Simulation summary

At the DFT (PBEsol) level, Nb substituting for Hf (site 1 of 5) in Hf12In3Ga [P4/mmm] (1 in 24) shows a N(E) within ~0.4 eV of E_F of 0.815 states/eV per atom.

At the r2SCAN+SOC level, a neutral Ga vacancy in SrPt3Ga2 [P6/mmm] (36-atom cell) shows a N(E) within ~0.4 eV of E_F of 0.325 states/eV per atom.